DFT results

At the r²SCAN+rVV10 level, VB(111) covered by Be(0001) shows a separation work of 4.63 J/m², a W_adh (upper limit 2 × metal surface energy) of 3.99 J/m², a θc of 0 deg and a separation between the metal and substrate slabs of 1.42 angstrom.